Simulation summary

SrCu (space group R3̄m, #166), ε = -3% along [0001], all other strain components zero by GGA-PBEsol -> N(E) within ~0.2 eV of E_F 0.564 states/eV per atom, Fermi velocity averaged over the Fermi surface 4.659 10⁵ m/s, E_strain 3.169 meV per atom, σ_uniaxial (tensile > 0) -1.128 GPa
MgBe₇S₅Se₃ (space group P3m1, #156) by HSE -> E_f -1.10 eV/atom
dipotassium disulfide (KS) (space group Immm, #71) by HSE -> theoretical electronic band gap 2.72 eV
NbCuNi6 (space group Cmmm), at 8 GPa by GGA-PBEsol -> lowest zone-center optical phonon frequency (negative if imaginary) 100.8 1/cm